Computed values

Compound	Symmetry	Method	Result
potassium lithium cerium bromide KLiCeBr5	#15	r2SCAN+U	nearest neighbours (Li–Br) 2.52 Å; nearest neighbours (Ce–Br) 2.91 Å; nearest neighbours (K–Br) 3.28 Å
Zr3CoIr2Ga2Al	#38	DFT-r2SCAN	states at the Fermi level 0.47 per eV per atom